DFT results

When an isolated sheet of BiSbSeTe2 (No. 8) (1 layer thick) is calculated with vdW-DF (remark: doubtful: it includes the strain energy of another functional's geometry), the energy of formation is -0.16 eV per atom.
When Sc2Mn2FeCo3C2 (Fmmm) is calculated with r2SCAN (remark: doubtful), the energy of formation is -0.13 eV per atom.
We ran r2SCAN+rVV10 on PtGaSi (No. 129) and found that its energy of formation is -0.56 eV per atom.
When ZrTi2Ir (Ama2) is calculated with vdW-DF3-opt2 (remark: doubtful: it includes the strain energy of another functional's geometry), the energy of formation is -0.51 eV per atom.
We ran HSE06 on Ba2SrB2O6 (C2/m) and found that its energy of formation is -2.91 eV per atom.
We ran PET-MAD-S 1.6 (machine-learned potential) on TaPt8 (No. 139) and found that its energy of formation is -0.44 eV per atom.
We ran PET-OMat-S (machine-learned potential) on Nb4CoNi7 (No. 164) and found that its energy of formation is -0.18 eV per atom.
We ran PBEsol on FeCoNi3 (No. 107) and found that its energy of formation is -0.01 eV per atom.
When YFeF6 (No. 225) is calculated with r2SCAN, the energy of formation is -3.49 eV per atom.
We ran vdW-DF2 on Au2Ag7Ga2 (No. 12) (remark: doubtful: it includes the strain energy of another functional's geometry) and found that its energy of formation is 0.18 eV per atom.
When Co6HfGe4 (No. 187) is calculated with AM05 (remark: doubtful: it includes the strain energy of another functional's geometry), the energy of formation is -0.39 eV per atom.
We ran optB88-vdW on NaIn2BiI6 (R3) (remark: doubtful: it includes the strain energy of another functional's geometry) and found that its energy of formation is -0.99 eV per atom.
When MgV4GaC2 (No. 187) is calculated with r2SCAN, the energy of formation is -0.47 eV per atom.
When CdBi2S4 (No. 12) is calculated with MACE-MPA-0 (machine-learned potential), the energy of formation is -0.43 eV per atom.
We ran r2SCAN on Pb3SnO6 (No. 148) and found that its energy of formation is -1.30 eV per atom.
When Hf2TiCrN4 (No. 119) is calculated with SevenNet-0 (machine-learned potential), the energy of formation is -1.43 eV per atom.
We ran HSE06 on Pt2Sn3 (No. 167) (remark: doubtful: it includes the strain energy of another functional's geometry) and found that its energy of formation is -0.54 eV per atom.
When AgC2S2O6F6 (No. 2) is calculated with SevenNet-0 (machine-learned potential) (remark: doubtful: it includes the strain energy of another functional's geometry), the energy of formation is -1.24 eV per atom.
We ran PBEsol on ordered In0.25Ga0.75Sb (No. 221) and found that its energy of formation is 0.04 eV per atom.
We ran PBEsol on RbBS2 (No. 167) and found that its energy of formation is -0.88 eV per atom.
When Ca6PdBi2 (No. 189) is calculated with PET-OMat-S (machine-learned potential), the energy of formation is -0.64 eV per atom.
We ran PBEsol on Mg4Hf2Zr2Cu3AgIn4 (No. 35) and found that its energy of formation is -0.10 eV per atom.
We ran MS-B86bl on Sn3Si6C (Imm2) (remark: doubtful: it includes the strain energy of another functional's geometry) and found that its energy of formation is 0.40 eV per atom.
We ran HSE06 on CaMg4Ag2 (No. 136) (remark: doubtful: it includes the strain energy of another functional's geometry) and found that its energy of formation is -0.19 eV per atom.
When YScPd2 (No. 225) is calculated with PBEsol, the energy of formation is -0.85 eV per atom.
When BeHg2S3 (No. 36) is calculated with PBEsol, the energy of formation is -0.47 eV per atom.
When PtAuAg2 (No. 12) is calculated with LDA (remark: doubtful: it includes the strain energy of another functional's geometry), the energy of formation is 0.01 eV per atom.
When Ti6CN3 (No. 11) is calculated with r2SCAN+rVV10 (remark: doubtful: it includes the strain energy of another functional's geometry), the energy of formation is -1.48 eV per atom.
We ran r2SCAN on LiVSe2 (No. 160) and found that its energy of formation is -1.04 eV per atom.
We ran PBEsol on ordered Hf0.5Ti0.5Se2 (No. 74) and found that its energy of formation is -1.20 eV per atom.
When Y6C3Br4Cl2 (P-1) is calculated with PET-MAD-S 1.6+D3(BJ) (machine-learned potential), the energy of formation is -1.77 eV per atom.
We ran PBEsol on Mg4NiCu (No. 124) and found that its energy of formation is -0.12 eV per atom.